DFT results

In2C3N6 [C2/m], on the lattice of Y2C3N6 | DFT-r2SCAN | lowest Γ-point phonon frequency excluding acoustic modes (imaginary reported as negative) -153.2 cm-1
orthorhombic BaIn2S2Se2 [Cccm] | MACE-MPA-0 (machine-learned potential) | lowest Γ-point phonon frequency excluding acoustic modes (imaginary reported as negative) 40.02 cm-1
tetragonal Hf2Ge [I4/mcm], [001]–[110] shear strain: +3% | DFT-PBEsol | lowest Γ-point phonon frequency excluding acoustic modes (imaginary reported as negative) 93.89 cm-1
hexagonal boron nitride [P-6m2], uniaxially strained by -4.5% along [1-100] | rev-vdW-DF2 | lowest Γ-point phonon frequency excluding acoustic modes (imaginary reported as negative) 41.49 cm-1
InAgSSe [R-3m] | DFT-r2SCAN | lowest Γ-point phonon frequency excluding acoustic modes (imaginary reported as negative) 33.95 cm-1
trigonal Cd2MgS2Te [P3m1] | PBEsol+D3 | lowest Γ-point phonon frequency excluding acoustic modes (imaginary reported as negative) 30.39 cm-1
full-Heusler HfRh2Al | optB88-vdW | lowest Γ-point phonon frequency excluding acoustic modes (imaginary reported as negative) 152.6 cm-1
monoclinic MgSn4Se5 [C2/m] | DFT-PBEsol | lowest Γ-point phonon frequency excluding acoustic modes (imaginary reported as negative) 52.84 cm-1
trigonal NiAuPb2 [P-3m1], under biaxial strain of -2.4% in the (10-10) plane | DFT-HSE06 | lowest Γ-point phonon frequency excluding acoustic modes (imaginary reported as negative) 74.36 cm-1
Ga2AlP2As [P3m1] | PET-MAD-S 1.6 (machine-learned potential) | lowest Γ-point phonon frequency excluding acoustic modes (imaginary reported as negative) 69.36 cm-1
cubic MgRuTe [F-43m] | DFT-PBEsol | lowest Γ-point phonon frequency excluding acoustic modes (imaginary reported as negative) 153.9 cm-1
monoclinic SnMoS4 [Cm] | rVV10 | lowest Γ-point phonon frequency excluding acoustic modes (imaginary reported as negative) 55.42 cm-1
SrVF6 [R-3m], +2% biaxial strain in the (11-20) plane | DFT-HSE06 | lowest Γ-point phonon frequency excluding acoustic modes (imaginary reported as negative) 25.21 cm-1
Sr2ZrPbO6 [Pm] | DFT-HSE06 | lowest Γ-point phonon frequency excluding acoustic modes (imaginary reported as negative) 54.04 cm-1
hexagonal Ti2S [P63/mmc], lattice fixed to that of Hf2S | DFT-PBEsol | lowest Γ-point phonon frequency excluding acoustic modes (imaginary reported as negative) 84.67 cm-1
orthorhombic magnesium orthogermanate [Imma], uniaxially strained by +2% along [001] | rigid-ion Morse (force field) | lowest Γ-point phonon frequency excluding acoustic modes (imaginary reported as negative) 146.4 cm-1
trigonal CsRbCd2P2 [P-3m1] | DFT-PBEsol | lowest Γ-point phonon frequency excluding acoustic modes (imaginary reported as negative) 43.22 cm-1 | average lattice thermal conductivity at 300 K 1.482 W m-1 K-1 | lattice thermal conductivity κ_⊥ (normal to c) at 300 K 1.889 W m-1 K-1 | c-axis lattice thermal conductivity at 300 K 0.667 W m-1 K-1 | mean κ_lat of the monoisotopic crystal at T = 300 K 1.495 W m-1 K-1
cubic Sr2HfAlO6 [Fm-3m] | PET-OMAD-S (machine-learned potential) | lowest Γ-point phonon frequency excluding acoustic modes (imaginary reported as negative) -45.67 cm-1
tetragonal HfNb3N4 [I4/mmm] | MACE-MPA-0 (machine-learned potential) | lowest Γ-point phonon frequency excluding acoustic modes (imaginary reported as negative) -119.2 cm-1
CsCl-type PdAl, ε_biax = +2.4% in the (001) plane, all other strains zero | DFT (LDA) | lowest Γ-point phonon frequency excluding acoustic modes (imaginary reported as negative) 210.2 cm-1
tetragonal FrTl2NbS4 [I-42m], uniaxially strained by +0.8% along [110] | DFT-PBEsol | lowest Γ-point phonon frequency excluding acoustic modes (imaginary reported as negative) 24.45 cm-1 | direction-averaged optical dielectric constant 5.837 | static refractive index n(0) averaged over directions 2.416
Ru4CuAl5 [P4/mmm] | PET-OMat-S (machine-learned potential) | lowest Γ-point phonon frequency excluding acoustic modes (imaginary reported as negative) 78.86 cm-1
hexagonal boron trichloride [P63/m], at p = 4 GPa | HSE06+D3 | lowest Γ-point phonon frequency excluding acoustic modes (imaginary reported as negative) 63.60 cm-1
tetragonal barium peroxide [I4/mmm], under biaxial strain of -1.5% in the (110) plane | DFT-r2SCAN | lowest Γ-point phonon frequency excluding acoustic modes (imaginary reported as negative) 154.5 cm-1
monoclinic Ca2N2S [C2/c] | DFT-r2SCAN | lowest Γ-point phonon frequency excluding acoustic modes (imaginary reported as negative) 92.53 cm-1
Cd3ZnSeTe3 [R3m], -2.25% biaxial strain in the (10-10) plane, other dimensions held | Stillinger-Weber (force field) | lowest Γ-point phonon frequency excluding acoustic modes (imaginary reported as negative) 39.83 cm-1
Na2VI3F [Immm] | PET-OMat-S (machine-learned potential) | lowest Γ-point phonon frequency excluding acoustic modes (imaginary reported as negative) -48.45 cm-1
monoclinic CoTe5 [P2/m], at p = 2 GPa | PET-OMat-S (machine-learned potential) (remark: doubtful) | lowest Γ-point phonon frequency excluding acoustic modes (imaginary reported as negative) -53.85 cm-1
monoclinic Pb3S2Se [C2/c] | PET-OMat-S (machine-learned potential) | lowest Γ-point phonon frequency excluding acoustic modes (imaginary reported as negative) 14.29 cm-1
Hf3PtSe8 [P-3m1], +1.6% biaxial strain in the (0001) plane | r²SCAN+D3(BJ) | lowest Γ-point phonon frequency excluding acoustic modes (imaginary reported as negative) 15.14 cm-1
CuAu-ordered GaAlN2 [P-4m2] | DFT-r2SCAN | lowest Γ-point phonon frequency excluding acoustic modes (imaginary reported as negative) 258.7 cm-1 | average lattice thermal conductivity at 300 K 149.3 W m-1 K-1 | lattice thermal conductivity κ_⊥ (normal to c) at 300 K 162.8 W m-1 K-1 | mean κ_lat of the monoisotopic crystal at T = 300 K 159.8 W m-1 K-1
rhombohedral AlBN2 [R3m], at p = 20 GPa | DFT-PBEsol | lowest Γ-point phonon frequency excluding acoustic modes (imaginary reported as negative) 135.7 cm-1 | average lattice thermal conductivity at 300 K 108.7 W m-1 K-1 | lattice thermal conductivity κ_⊥ (normal to c) at 300 K 128.4 W m-1 K-1 | mean κ_lat of the monoisotopic crystal at T = 300 K 112.0 W m-1 K-1